First-principles data

At the HSE level, K2CdCl4(1 0 0) surface in C2/m (11.5 Å thick) shows a surface formation energy of 0.18 J/m^2.
At the HSE level, TlGe3SbTe5 in Cm shows a calculated largest gap near E_F of 0.693 eV and a calculated gap between the highest occupied and lowest unoccupied levels of 0.693 eV.